First-principles data

ScIn₆GaN₈ in Pm, neutral V_In (site 5 of 6), 32-atom cell, from the pure elements
functional: r2SCAN meta-GGA
formation energy: 6.42 eV